According to DFT (PBEsol), tetragonal CaIrCoSi₂(100) (I4̄m2) (7.9 Å thin film) has a mean distance to the closest neighbouring atom of 2.433 Å, a slab thickness between the outermost nuclei of 6.172 Å and a closest atom–atom distance of 2.261 Å. At the DFT (r2SCAN) level, tetragonal Pt₅PbSi (P4/mmm) shows an a of 3.994 Å and a cell length c of 7.218 Å. At the WC level, triclinic Sc₁₀CoNi (P1̄) shows a density of states within about 0.4 eV of the Fermi energy of 1.329 states/eV per atom. According to PBEsol+U, tetragonal UReO₆ (P4/mmm) (remark: doubtful: it includes the strain energy of another functional's geometry) has an alloy formation enthalpy from the Pm3̄m parent compounds UO₃ and ReO₃ of 155.8 meV per atom. According to vdW-DF2, tetragonal YRu₄P₂(001) (P4₂/mnm) (5.6 Å thin film) has an E_vac − EF of 4.3 eV. At the r2SCAN+SOC level, tetragonal Ca₂Rh(101) (I4/mcm) (6.9 Å thin film) (remark: doubtful: it includes the strain energy of another functional's geometry) shows a surface energy of 0.8 J m-2. At the r2SCAN+SOC level, a neutral vacancy on the Ti sublattice in tetragonal TiCoGe₂ (P4/nmm) (supercell size: 32 atoms) shows a density of states within about 0.4 eV of the Fermi energy of 0.536 states/eV per atom. At the DFT (LDA) level, a Bi-for-Mo substitution in wolframite-type NiMoO₄ (P2/c) (1 in every 8 substituted) (remark: not the ground state) shows a total magnetic moment per cell of 15.07 Bohr magnetons and a largest local spin magnetic moment μ_spin of 1.467 Bohr magnetons. At the hybrid DFT (HSE06) level, the (100) surface of BaAuSn3 (I4mm) (7.5 Å film) shows a theoretical band-gap energy of 0.0 eV. At the TASK level, monoclinic CuNiO₂(100) (C2/m) (4.8 Å thin film) shows a theoretical band-gap energy of 0.0 eV. As measured, CuNiO2 (phase not stated) has a band gap of 2.4 eV (sol-gel film, grain size 115 nm). At the rev-vdW-DF2 level, monoclinic RbAg₃Te₂(110) (C2/m) (13.0 Å thin film) (remark: doubtful: it includes the strain energy of another functional's geometry) shows a surface energy of 0.4 J m-2. According to DFT (r2SCAN), Sr6TiMnSn2O14 (Amm2) has a magnetization M of 0.1 μB/atom. At the hybrid DFT (HSE06) level, triclinic Mo₂RuTe₄(010) (P1̄) (13.9 Å thin film) (remark: doubtful: it includes the strain energy of another functional's geometry) shows a surface energy of 0.2 J m-2. At the hybrid DFT (HSE06) level, a neutral vacancy on the Zn sublattice in hexagonal Sc₃Cu₂Zn₃ (P6̄2m) (24-atom supercell, elemental reference states) (remark: doubtful: it includes the strain energy of another functional's geometry) shows an energy of formation of 1.4 eV. According to hybrid DFT (HSE06), monoclinic Ti₅Co₆Cu (C2/m) has a density of states within about 0.4 eV of the Fermi energy of 0.425 states/eV per atom. At the PBEsol+D3(BJ) level, the (100) surface of Rb2GeClBr3 (Immm) (5.2 Å film) (remark: doubtful: it includes the strain energy of another functional's geometry) shows a surface energy of 0.3 J m-2.